compound  symmetry  functional  volume [Å³/atom]
Cu2FeO5B  P2_1/c  r²SCAN+U  10